Simulation summary

When Si in place of Ni at the Σ = 5 (210) symmetric tilt grain boundary (tilt axis [001]) in fluorite NiSi$_2$ (one antisite atom per 1.30 nm²) is calculated with RPBE (remark: not checked against measurements), the segregation energy from a substitutional site in bulk NiSi2 (negative if bound) (most stable site) is -1.27 eV.